Formula & Symmetry & System & Method & Work function [eV] & experiment \\
\hline
beta-Sn & I41/amd & (110) surface, 10.5 Å film & GGA-PBEsol & 4.19 & Sn (I41/amd): work function = 4.37 eV \\